Calculated properties

compound & space group & method & volume [Å³ per atom] \\
\hline
Lu5Se4S & I4/mmm & HSE06 & 21.8 \\